First-principles data

With RPBE, we obtain for Cl diffusion along the coincidence interface of Mo(110) with Ta-terminated WC-type TaN(0001) (15:14 surface unit cells, twist angle 0.4°, in-plane strain in TaN of 1.4% and -0.7%) (remark: the same calculation in r2SCAN missed its lab check; an idealized interface) an E_m(Cl_i) along [-111], interstitial or interstitialcy of 2.29 eV and an E_m(Cl_i) along [1-12], interstitial or interstitialcy of 2.12 eV.
With r2SCAN meta-GGA, we obtain for Cl diffusion along the bcc-Mo Σ13 (510)[001] symmetrical tilt grain boundary (remark: this method missed its lab check; may depend on the cell's width) an E_m(Cl_i) along [1-50], interstitial or interstitialcy of 3.10 eV.